r²SCAN+rVV10 run on free-standing wurtzite (P6_3mc) ZnO(0001) slab with 7 cation layers, 2×2 in-plane supercell, A = 36 Å², 2 OH⁻ added to the positive termination and an equal number of H⁺ to the negative one (remark: not checked against measurements; sensitive to the arrangement of H) finished: vacuum level difference between the polar faces (positive minus negative) = -0.42 eV